crystal	space group	case	functional	remark	E_form [eV/atom]	experiment
ZrTaGe₂	R3̄m	-	GGA-PBE	-	-0.34	-
SnGe₅Se₂Te₄	Cm	-	PET-OMat-S (machine-learned potential)	-	-0.17	-
MgCd₂ZnO₄	Pm	-	MACE-MPA-0 (machine-learned potential)	-	-1.65	-
GeSb2Se4	R3m	-	r²SCAN+rVV10	doubtful: it includes the strain energy of another functional's geometry	-0.21	-
SnPbI₄	P2/m	-	r²SCAN	doubtful: it includes the strain energy of another functional's geometry	-0.81	-
K2TeI6	Fm-3m	-	GGA-PBEsol	-	-0.95	-
YMn8Fe4	I4/mmm	-	GGA-PBE	-	0.01	-
LuZn₃PAs₂	P6̄m2	-	LDA	-	-0.28	-
Cu₂CdZrSe₄	I4̄2m	-	r²SCAN	-	-0.75	-
In₂Ga₅P₂Sb₅	Cm	-	PBE+D4	-	-0.11	-
AuCu₅Cl₆	R3	-	PBEsol+D3	doubtful: it includes the strain energy of another functional's geometry	-0.29	-
Li₂NaBi	Fm3̄m	-	LDA	-	-0.57	-
TiWAl6	Cmmm	-	r²SCAN	-	-0.34	-
VSi₄C₄Sn	Imm2	-	MACE-MPA-0 (machine-learned potential)	-	0.12	-
Sn5S3Se7	Cm	-	r²SCAN+rVV10	doubtful: it includes the strain energy of another functional's geometry	-0.47	-
SnZnO₂	P3m1	-	revPBE	-	-1.11	-
BaSrZr₂O₆	Pmm2	-	RPBE	doubtful: it includes the strain energy of another functional's geometry	-3.08	-
zinc-blende SiSn	-	-	GGA-PBE	-	0.15	-
MnNi₆Al	P4/mmm	-	GGA-PBEsol	-	-0.27	-
GaScO₃	P3m1	-	r²SCAN	doubtful: it includes the strain energy of another functional's geometry	-2.86	-
CaZnCl₄	P2/m	-	r²SCAN	doubtful: it includes the strain energy of another functional's geometry	-1.99	-
HfSi3CGe3	Pmm2	-	PET-OMat-S (machine-learned potential)	-	0.11	-
ZrTiSi2	Cmmm	-	RPBE	doubtful: it includes the strain energy of another functional's geometry	-0.45	-
Na₂LaNdO₄	I4̄m2	-	MACE-MPA-0 (machine-learned potential)	-	-2.81	-
LaHfNO₂	Pmma	-	GGA-PBEsol	doubtful: it includes the strain energy of another functional's geometry	-2.85	-
ferroelectric lithium metaniobate	-	-	RPBE	doubtful: it includes the strain energy of another functional's geometry	-2.46	formation enthalpy = -1338 kJ/mol
InAlN₂	C2/m	-	GGA-PBEsol	-	-0.39	-
ReSTe	P6₃mc	-	MACE-MPA-0 (machine-learned potential)	doubtful: it includes the strain energy of another functional's geometry	0.02	-
HCoO₂	Cmcm	-	LDA	doubtful: it includes the strain energy of another functional's geometry	-1.36	-
Li₂CrO₂	P3̄m1	-	revTPSS	doubtful: it includes the strain energy of another functional's geometry	-1.48	-
ZrMoSe₂Te₂	P3m1	-	PBE+D3(BJ)	-	-0.67	-
TiSnSe₄	-	freestanding sheet	vdW-DF2	doubtful: it includes the strain energy of another functional's geometry	-0.50	-